As measured, NiFe2O4 (Fd-3m) has a bulk modulus of 198.2 GPa. NFO (P4_122, no. 91) was studied in r²SCAN+U, where its bulk modulus equals 198 GPa.

luzonite AlGa3As4 (P-43m, no. 215) was studied in r2SCAN, where its bulk modulus equals 73 GPa.

Within r2SCAN, Mg16Se13S3 (P6_3/mmc, no. 194) is found to have a bulk modulus of 68 GPa.

ScMgLiTeO6 (R3, no. 146) was studied in r2SCAN, where its bulk modulus equals 144 GPa.